{"compound": "2H-AlN", "system": "zinc–yttrium defect pair (Zn_Al–Y_Al), q = +1, S = 1, approximate C1 symmetry", "method": "DFT-HSE06", "total spin population on the Al atoms [electrons]": 0.00, "total spin population on the N atoms [electrons]": 1.89, "total spin population on the Y atoms [electrons]": 0.04, "total spin population on the Zn atoms [electrons]": 0.07}
{"compound": "θ-Al2O3", "space_group": "C2/m", "system": "vacancy–hafnium defect pair (Vac_Al–Hf_Al), q = +1, S = 3/2, at the Al site with 4 O neighbors (avg. 1.77 Å) and the Al site with 4 O neighbors (avg. 1.77 Å), approximately Cs symmetry", "method": "PBEsol on HSE06 geometries", "remark": "the ground state is unsure", "total spin population on the Al atoms [electrons]": -0.02, "total spin population on the Hf atoms [electrons]": -0.01, "total spin population on the O atoms [electrons]": 3.03}